First-principles data

hexagonal SiGe (P63mc), +1% equibiaxial strain in (10-10) | GFN1-xTB (tight binding) | calculated lowest direct bandgap: 1.159 eV
trigonal SrMg2As2 (P-3m1), +4.5% uniaxial strain parallel to [0001] | GW (G0W0 from PBEsol) | calculated lowest direct bandgap: 2.070 eV
orthorhombic Cd2Be2S3Se (Amm2), at 7.5 GPa | HSE06 | calculated lowest direct bandgap: 2.722 eV
tetragonal GaAl2As2Bi (I-4m2) | PBEsol | calculated lowest direct bandgap: 0.206 eV